DFT results

HSE06 hybrid DFT gives B on Si's site next to interstitial Cr in diamond cubic Si (Fd-3m) (in its lowest form at each charge) a relaxation volume (charge +1, Fermi level at the valence band top) of -8.2 Å³, a relaxation volume (charge +1, Fermi level at the conduction band bottom) of -11.1 Å³, a slope of the formation energy with tensile biaxial strain in the (001) plane (charge +1, Fermi level at the valence band top, minimum over orientations) of 31 meV/%, a slope of the formation energy with tensile biaxial strain in the (001) plane (charge +1, Fermi level at the valence band top, maximum over orientations) of 79 meV/%, a slope of the formation energy with tensile strain under uniaxial stress along [110] (charge +1, Fermi level at the valence band top, minimum over orientations) of 1 meV/% and a slope of the formation energy with tensile strain under uniaxial stress along [110] (charge +1, Fermi level at the valence band top, maximum over orientations) of 49 meV/%.